{"compound": "AlN(10-10), with one OH on each top Al and one H on each top N", "system": "reaction O-H* + Ti(NMe2)4 → O-Ti(NMe2)3* + HNMe2 (first ligand exchange), 0.93 nm² cell", "method": "r²SCAN+rVV10", "remark": "other bonds change too", "Ti-O internuclear distance across the new bond in the optimized product structure [Å]": 1.80}